DFT results

formula, space group, case, theory, remark, result
TaSn2S3Se3, P3m1, "neutral Se-on-Sn antisite defect (site 2 of 2), 36-atom cell, from the pure elements", rMS-RPBEl, doubtful: it includes the strain energy of another functional's geometry, energy of formation 1.9 eV
cubic dimagnesium silicide, -, "substitutional Pd impurity at the Mg site, 1 in 32", r²SCAN, -, length of lattice vector a 6.316 angstrom; average distance from the dopant site to its 4 nearest neighbors 2.693 angstrom; ΔV/V (per-atom volumes) -1.064 %
BaTiAs2O8, P-3, "neutral interstitial Ti, 36-atom cell", r2SCAN+D3(BJ), -, theoretical largest energy gap near the Fermi level 2.131 eV; theoretical energy gap between occupied and unoccupied states 2.131 eV
Ag3SeF2, Immm, "(010) face, 7.7 Å film", r2SCAN+SOC, -, density of states N(E) averaged over approximately E_F ± 0.2 eV 0.240 states/eV per atom
CsBiSTe, R3m, -, GGA-PBEsol, -, G_H 17.32 GPa; VRH-averaged elastic modulus E 44.15 GPa; second-order elastic constant C11 56.09 GPa; second-order elastic constant C12 17.24 GPa; second-order elastic constant C13 22.43 GPa
HgAl2Po4, I-4, "substitutional Te impurity at the Po site, 1 in 20", GGA-PBEsol, -, substitutional energy -0.4 eV
AuCoS2, P2/c, "substitutional Ag impurity at the Au site, 1 in 8", r2SCAN+SOC, doubtful: it includes the strain energy of another functional's geometry, substitutional energy -0.1 eV
RbScCr2O8, C2/m, "neutral interstitial Li, 36-atom cell", evGW@r2SCAN, -, theoretical energy gap between occupied and unoccupied states 3.531 eV
CuIrS2, C2/m, -, HSE, -, theoretical E_g (direct) 1.806 eV
Y6AuSe5, C2/m, "(010) face, 18.2 Å film", HSE, -, vacuum work function 2.7 eV
SrCoSi, P4/nmm, "(100) surface, 7.7 Å film", mBEEF, -, vacuum work function 3.3 eV
CaScSn6, P4/mmm, "Sr substituting for Ca, 1 in 4", GGA-PBEsol, -, length of lattice vector a 4.650 angstrom; lattice parameter c 9.184 angstrom; average distance from the dopant site to its 12 nearest neighbors 3.348 angstrom; ΔV/V (per-atom volumes) 0.806 %
Ca2MnBr6, C2/m, -, HSE, -, theoretical bandgap energy 4.6 eV
fergusonite LuNbO4, C2/c, "Pt substituting for Lu, 1 in 4", r²SCAN, -, substitutional energy 11.3 eV
LaY4Au5, P4/mmm, "(110) surface, 7.5 Å film", GGA-PBEsol, -, specific surface energy 1.1 J m-2
ordered Ta0.5Nb0.5W3, Cmmm, "neutral W vacancy (site 1 of 3), 32-atom cell", r²SCAN, -, density of states N(E) averaged over approximately E_F ± 0.4 eV 0.502 states/eV per atom